Calculations on Co₂Ni₃ intermetallic (I4/mmm, #139) with DFT-PBEsol yield a modulus of rigidity (G) of 123 GPa and a modulus of elasticity in tension of 313 GPa. Experimentally, Co0.4Ni0.6 (alloy, Fm-3m) has a Young's modulus of 199.07 GPa (film, electrodeposited).

Calculations on HfTa₃C₄ (hafnium tantalum carbide) (Cmmm, #65) with DFT-PBEsol yield a modulus of rigidity (G) of 228 GPa and a modulus of elasticity in tension of 552 GPa.

With DFT-r2SCAN, we obtain for Sc7In3N2 (I4/mmm) a modulus of rigidity (G) of 49 GPa and a modulus of elasticity in tension of 126 GPa.

With DFT-r2SCAN, we obtain for Sc₂CoGe₂ (scandium cobalt germanide) (P4/mbm, #127) a modulus of rigidity (G) of 61 GPa and a modulus of elasticity in tension of 153 GPa.

Calculations on Ta₂O₅ (tantalum oxide) (Pmmn, #59) with DFT-r2SCAN yield a modulus of rigidity (G) of 62 GPa and a modulus of elasticity in tension of 168 GPa. Experiment gives Ta2O5 (phase not stated) a shear modulus of 58 GPa (effective C44 of textured sputtered film, surface acoustic waves) and a Young's modulus of 133 GPa (film, dual ion beam sputtered).

With DFT-PBEsol, we obtain for Ta₆Nb₅Rh intermetallic (Immm, #71) a modulus of rigidity (G) of 59 GPa and a modulus of elasticity in tension of 162 GPa.

Calculations on LiTi₄N₅ (lithium titanium nitride) (I4/m, #87) with DFT-PBEsol yield a modulus of rigidity (G) of 200 GPa and a modulus of elasticity in tension of 479 GPa.

Calculations on MoNi₈ intermetallic (I4/mmm, #139) with DFT-PBEsol yield a modulus of rigidity (G) of 100 GPa and a modulus of elasticity in tension of 264 GPa.

With DFT-r2SCAN, we obtain for VFe3Si2 (C2/m) a modulus of rigidity (G) of 148 GPa and a modulus of elasticity in tension of 367 GPa.

With DFT-r2SCAN, we obtain for La₅Bi₄Se (lanthanum bismuth selenide) (Immm, #71) a modulus of rigidity (G) of 31 GPa and a modulus of elasticity in tension of 78 GPa.

Calculations on Li5Mn6O12 (P1) with r2SCAN+U yield a modulus of rigidity (G) of 62 GPa and a modulus of elasticity in tension of 155 GPa.

Calculations on MgCu2-type BaPt₂ with DFT-r2SCAN yield a modulus of rigidity (G) of 42 GPa and a modulus of elasticity in tension of 112 GPa.

With DFT-r2SCAN, we obtain for Ca₂LaRuO₆ (calcium lanthanum ruthenium oxide) (Pc, #7) a modulus of rigidity (G) of 63 GPa and a modulus of elasticity in tension of 164 GPa.

Calculations on Br1 Cl5 Ir2 (Cm, #8) with DFT-r2SCAN yield a modulus of rigidity (G) of 11 GPa and a modulus of elasticity in tension of 27 GPa.

Calculations on Hf₂Nb₂C₃ (hafnium niobium carbide) (C2/m, #12) with DFT-r2SCAN yield a modulus of rigidity (G) of 146 GPa and a modulus of elasticity in tension of 357 GPa.

With DFT-r2SCAN, we obtain for Ti₅In₂Sb (titanium indium antimonide) (I4/mmm, #139) a modulus of rigidity (G) of 67 GPa and a modulus of elasticity in tension of 168 GPa.

Calculations on Al2AsP (I-42d) with r2SCAN+rVV10 yield a modulus of rigidity (G) of 48 GPa and a modulus of elasticity in tension of 121 GPa.

Calculations on Mg3Zn2Ga3 (Cmcm) with DFT-r2SCAN yield a modulus of rigidity (G) of 22 GPa and a modulus of elasticity in tension of 59 GPa.

Calculations on Mg₄MnS₅ (magnesium manganese sulfide) (I4̄, #82) with r2SCAN+rVV10 yield a modulus of rigidity (G) of 20 GPa and a modulus of elasticity in tension of 54 GPa.

With r2SCAN+rVV10, we obtain for SnSiC2 (Pna21) a modulus of rigidity (G) of 137 GPa and a modulus of elasticity in tension of 330 GPa.

With DFT-r2SCAN, we obtain for CaHfO3 (R3c) a modulus of rigidity (G) of 86 GPa and a modulus of elasticity in tension of 221 GPa.

Calculations on Cr1 F1 K1 O3 (P1, #1) with DFT-r2SCAN yield a modulus of rigidity (G) of 12 GPa and a modulus of elasticity in tension of 30 GPa.

With DFT-r2SCAN, we obtain for Zr₂MoPd intermetallic (Fm3̄m, #225) a modulus of rigidity (G) of 64 GPa and a modulus of elasticity in tension of 170 GPa.

With DFT-r2SCAN, we obtain for Ba₈Pt₃P (barium platinum phosphide) (R3̄m, #166) a modulus of rigidity (G) of 6 GPa and a modulus of elasticity in tension of 15 GPa.

With r2SCAN+U, we obtain for Ge1 O9 V3 (P4/ncc, #130) a modulus of rigidity (G) of 27 GPa and a modulus of elasticity in tension of 56 GPa.

With DFT-r2SCAN, we obtain for Rh₇B₃ (rhodium boride) (P6₃mc, #186) a modulus of rigidity (G) of 69 GPa and a modulus of elasticity in tension of 190 GPa.

With DFT-r2SCAN, we obtain for Ir₄Cu₂B₃ (iridium copper boride) (Amm2, #38) a modulus of rigidity (G) of 107 GPa and a modulus of elasticity in tension of 283 GPa.

Calculations on Ti₄ZnIn₃ intermetallic (P4/mmm, #123) with DFT-r2SCAN yield a modulus of rigidity (G) of 66 GPa and a modulus of elasticity in tension of 163 GPa.

Calculations on Cu2Ga2TeS3 (C2) with r2SCAN+rVV10 yield a modulus of rigidity (G) of 35 GPa and a modulus of elasticity in tension of 92 GPa.

Calculations on Ta₅Re₃ intermetallic (P4/mmm, #123) with DFT-r2SCAN yield a modulus of rigidity (G) of 143 GPa and a modulus of elasticity in tension of 365 GPa.

Calculations on Sc₉Al₃N₂ (scandium aluminum nitride) (P3̄m1, #164) with DFT-r2SCAN yield a modulus of rigidity (G) of 60 GPa and a modulus of elasticity in tension of 148 GPa.

With DFT-r2SCAN, we obtain for GaTiTaO₆ (gallium titanium tantalum oxide) (Pna2₁, #33) a modulus of rigidity (G) of 97 GPa and a modulus of elasticity in tension of 254 GPa.